DFT results

Crystal, Space group, System, Theory, Remark, Result
La3IrSn3Ge2(10-10) surface, "P-62m, #189", 13.2 Å film, mBEEF, "doubtful: the cells may differ in a second way, such as a distortion that only some of them made, so their differences needn't come from the stated change", workfunction 2.76 eV
In3AsSb2, "P1, #1", -, DFT (PBEsol), -, unit-cell parameter a 4.333 Å; lattice parameter b 4.333 Å; c 8.443 Å
InAl3As4, "P1, #1", -, DFT (PBEsol), -, electron band mass 0.08 m_e
Mg4ZrAg5(110) surface, "P4/mmm, #123", 8.9 Å film, DFT (PBEsol), -, surface energy 1.12 J m⁻²
Ga3AlAs2Sb2, "P1, #1", -, r2SCAN meta-GGA, -, unit-cell parameter a 4.186 Å; lattice parameter b 7.250 Å; c 7.257 Å
ZrAuGa, "P63mc, #186", -, PET-OMat-S (machine-learned potential), -, lowest Γ-point phonon frequency excluding acoustic modes (imaginary reported as negative) 76.78 cm-1
TiS, "P63/mmc, #194", "silver atom occupying a titanium lattice site, 1 in 18", r2SCAN meta-GGA, -, unit-cell parameter a 3.319 Å; c 6.362 Å; mean dopant–neighbour distance over the 6 closest atoms 2.587 Å; relative change in mean atomic volume 2.342 %
Co3Si, Pm-3m, "(311) surface, 10.4 Å film", r2SCAN meta-GGA, "doubtful: the cells may differ in a second way, such as a distortion that only some of them made, so their differences needn't come from the stated change", density of states within about 0.2 eV of the Fermi energy 0.653 states/eV per atom; spin polarization P close to the Fermi level -42.44 %
PtCu3Zn4, Pmma, "neutral C interstitial, 32-atom cell", optB88-vdW, -, density of states within about 0.4 eV of the Fermi energy 0.272 states/eV per atom
YTe2(100) surface, "P4/nmm, #129", 19.7 Å film, r2SCAN meta-GGA, -, workfunction 5.42 eV
HfSnPt2Se8, "P2/m, #10", "chromium atom occupying a platinum lattice site (site 2 of 2), 1 in 4", r2SCAN+rVV10, -, substitution energy E_sub -0.89 eV
CuIn2AsTe2, "F222, #22", -, r2SCAN meta-GGA, -, cell volume per atom 29.7 A^3/atom
Ru9Zn7Sb8, "Fm-3m, #225", "indium atom occupying a zinc lattice site (8-fold site), 1 in 7", optB88-vdW, -, density of states within about 0.4 eV of the Fermi energy 0.496 states/eV per atom
Au2SnBi2, "P-1, #2", -, DFT (PBEsol), -, unit-cell parameter a 4.307 Å; lattice parameter b 5.733 Å; c 10.53 Å
BaPb4Se5, Immm, "(010) surface, 6.2 Å film", DFT (PBEsol), -, E_vac − E_CBM 3.05 eV
Zn6S2Se3Te, "P-4m2, #115", "neutral missing zinc atom (site 2 of 3), 24-atom cell", HISS, "doubtful: the cell, or its vacuum, may be too small for this result", calculated max. energy gap near E_F 1.601 eV; calculated E_LUMO − E_HOMO 1.601 eV